At the DFT-r2SCAN level, $\mathrm{Nb_{Pb}}$ in galena (PbS) (1 of 16 replaced) shows a substitution energy of 1.05 eV.
At the DFT-PBEsol level, tetragonal Cs$_{2}$N$_{3}$Br (space group P4/mbm, no. 127) shows a heat of formation of -0.79 eV per atom.
According to r2SCAN+D3(BJ)-ATM, tetragonal NbRhAl$_{2}$ (space group P4/mmm, no. 123) has a density of states N(E) averaged over approximately E$_{F}$ ± 0.2 eV of 0.354 states/eV per atom and a ⟨v$_{F}$⟩ of 5.232 10⁵ m/s.
According to DFT-PBEsol, hexagonal Zr$_{4}$AlN$_{3}$ (space group P6$_{3}$/mmc, no. 194) has a density of states N(E) averaged over approximately E$_{F}$ ± 0.4 eV of 0.263 states/eV per atom.
According to DFT-PBEsol, $\mathrm{Ni_{Co}}$ (q = 0) in monoclinic CoNi$_{2}$Cu$_{5}$ (space group Pm, no. 6) (32-atom host supercell) has a density of states N(E) averaged over approximately E$_{F}$ ± 0.4 eV of 0.840 states/eV per atom, a spin polarization near the Fermi level of -41.56 %, a total magnetization of the cell of 7.76 μ_B and a highest spin moment of any atom of 1.665 μ_B.
At the DFT-PBEsol level, EuHBr (space group P4/nmm) shows an elastic constant C$_{13}$ of 30.49 GPa, an elastic constant C$_{33}$ of 46.70 GPa, an elastic constant C$_{44}$ of 31.79 GPa, a highest spin moment of any atom of 6.721 μ_B and a Poisson's ratio from the Hill-averaged bulk and shear moduli of 0.241.
According to SevenNet-0 (machine-learned potential), monoclinic Cr$_{3}$WB$_{4}$ (space group Pc, no. 7) has a Voigt–Reuss–Hill shear modulus of 85.66 GPa, a Young's modulus E in the Hill approximation of 234.8 GPa, a highest zone-center phonon frequency of the computed cell of 687.2 cm⁻¹, an E$_{mix}$ (ref. CrB and WB, both I41/amd) of 16.74 meV per atom, a Poisson's ratio from the Hill-averaged bulk and shear moduli of 0.370 and a longitudinal sound velocity v$_{l}$ (polycrystalline) of 6.867 km/s.
At the HISS level, the (11-20) trigonal NiAgCu$_{4}$ surface (space group P-3m1, no. 164) (7.8 Å thick) (remark: doubtful) shows a WF of 4.23 eV.
At the BLYP level, $\mathrm{Ru_{Mg}}$ (q = 0) in cubic MgVRuCo (space group F-43m, no. 216) (32-atom host supercell) shows a density of states N(E) averaged over approximately E$_{F}$ ± 0.4 eV of 0.716 states/eV per atom, a spin polarization near the Fermi level of 11.51 %, a total magnetization of the cell of 3.83 μ_B and a highest spin moment of any atom of 0.750 μ_B.
According to PET-OMAD-S (machine-learned potential), the (100) tetragonal TiIrAl$_{2}$ surface (space group I-4m2, no. 119) (7.8 Å thick) has a γ$_{surf}$ of 1.80 J m⁻².
At the DFT-HSE06 level, $\mathrm{Zn_{Al}}$ in tetragonal Sr$_{2}$FeAlO$_{6}$ (space group P4/mmm, no. 123) (1 of 4 replaced) shows a highest spin moment of any atom of 3.193 μ_B.
According to r2SCAN+D3(BJ)-ATM, $\mathrm{La_{V}}$ in scheelite LuVO$_{4}$ (12.5% La-doped) (remark: doubtful: the cell's symmetry or starting geometry may have kept it from a lower structure) has a highest spin moment of any atom of 0.340 μ_B.
At the DFT-r2SCAN level, $\mathrm{In_{Mg}}$ (4-fold site) in tetragonal Mg$_{3}$BN$_{3}$ (space group P4/mmm, no. 123) (1 of 24 replaced) shows a substitution energy of 2.68 eV.
At the DFT-HSE06 level, $\mathrm{Ni_{Co}}$ in PtCoO$_{2}$ delafossite (25% Ni-doped) shows a spin polarization near the Fermi level of 46.86 %, a total magnetization of the cell of 1.494 μ_B and a highest spin moment of any atom of 1.541 μ_B.
At the DFT-r2SCAN level, CaPd2Sn (space group Pmmn) shows a heat of formation of -0.75 eV per atom.
According to DFT-HSE06, $\mathrm{Lu_{Bi}}$ (site 1 of 2) in monoclinic SrBi$_{2}$O$_{4}$ (space group C2/m, no. 12) (1 of 8 replaced) has a calculated widest gap in the density of states around E$_{F}$ of 3.484 eV and a calculated HOMO-LUMO gap of 3.484 eV.
According to DFT-r2SCAN, orthorhombic Fe$_{5}$Ga$_{3}$ (space group Cmmm, no. 65) has a density of states N(E) averaged over approximately E$_{F}$ ± 0.4 eV of 0.472 states/eV per atom, a spin polarization near the Fermi level of -32.00 % and a highest spin moment of any atom of 2.766 μ_B.
According to DFT-HSE06, a neutral Li interstitial in CsGeO6I (space group P312) (27-atom cell) has a calculated widest gap in the density of states around E$_{F}$ of 2.839 eV, a calculated HOMO-LUMO gap of 1.090 eV, a total magnetization of the cell of 1 μ_B and a highest spin moment of any atom of 0.136 μ_B.
According to DFT-PBEsol, the (110) tetragonal MnFe$_{2}$CoNi$_{2}$ surface (space group P4/mmm, no. 123) (6.9 Å thick) has a magnetic moment of 1.96 μ_B/atom.
At the LDA+SOC level, $\mathrm{Na_{Ca}}$ in trigonal CaLaAl$_{2}$Si$_{2}$ (space group P-3m1, no. 164) (1 of 4 replaced) shows a substitution energy of 1.75 eV.
According to PBEsol+DMFT, the (100) tetragonal ZrTiPd surface (space group I4mm, no. 107) (7.9 Å thick) has a maximum long-time d-shell magnetic moment in the paramagnetic phase of 0.366 μ_B, an instantaneous d-shell moment (maximum over sites) of 1.710 μ_B and a quasiparticle mass renormalisation of 1.144.
According to optB88-vdW, triclinic In$_{3}$Bi$_{3}$Te$_{2}$Se$_{4}$ (space group P1, no. 1) (remark: doubtful: the gap is so narrow that the bands may be inverted) has an effective mass of electrons of 0.14 mₑ.
According to DFT-HSE06, trigonal RhPd (space group P3m1, no. 156) has a density of states N(E) averaged over approximately E$_{F}$ ± 0.2 eV of 1.076 states/eV per atom and a ⟨v$_{F}$⟩ of 3.786 10⁵ m/s.
According to DFT-r2SCAN, $\mathrm{V_{Sc}}$ (q = 0) in rhombohedral ScCrS$_{3}$ (space group R-3, no. 148) (30-atom host supercell) has a total magnetization of the cell of 15 μ_B and a highest spin moment of any atom of 2.873 μ_B.
At the r2SCAN+rVV10 level, Li substituting for Ge (site 2 of 2) in ScGe2BiSe5 (space group P3m1) (1 in 8) shows a substitution energy of -1.88 eV.
According to DFT-HSE06, orthorhombic ordered GaP$_{0.375}$As$_{0.375}$Sb$_{0.25}$ (space group Amm2, no. 38) has a calculated widest gap in the density of states around E$_{F}$ of 1.100 eV and a calculated HOMO-LUMO gap of 1.100 eV.
According to rVV10, $\mathrm{Br_{Se}}$ in trigonal NaAg$_{2}$TlSe$_{2}$ (space group P-3m1, no. 164) (1 of 18 replaced) (remark: doubtful: it includes the strain energy of another functional's geometry) has a substitution energy of -0.27 eV.
At the B3LYP level, rhombohedral ordered Mg$_{0.5}$Zn$_{0.5}$In$_{2}$O$_{4}$ (space group R3m, no. 160) shows a calculated widest gap in the density of states around E$_{F}$ of 3.019 eV and a calculated HOMO-LUMO gap of 3.019 eV.
According to DFT-HSE06, a (110) slab of Fe$_{3}$PtNi$_{2}$ (roughly 7 angstroms thick, using the ordered phase's crystallographic axes, outermost iron atoms replaced by ruthenium) has a density of states N(E) averaged over approximately E$_{F}$ ± 0.2 eV of 0.419 states/eV per atom, a spin polarization near the Fermi level of -22.01 % and a highest spin moment of any atom of 3.340 μ_B.
According to DFT-HSE06, tetragonal Sn$_{2}$Ge$_{5}$Si$_{5}$ (space group P-4m2, no. 115) has a calculated widest gap in the density of states around E$_{F}$ of 0.801 eV and a calculated HOMO-LUMO gap of 0.801 eV.
According to mBEEF, the (110) tetragonal Ti$_{2}$V$_{2}$Ir surface (space group I4/mmm, no. 139) (8.6 Å thick) (remark: doubtful: it includes the strain energy of another functional's geometry) has a γ$_{surf}$ of 2.36 J m⁻².
According to TM, $\mathrm{Ge_{B}}$ (site 2 of 2) in monoclinic Ca$_{4}$LuB$_{3}$O$_{10}$ (space group Cm, no. 8) (1 of 6 replaced) (remark: doubtful: it includes the strain energy of another functional's geometry) has a substitution energy of 4.50 eV.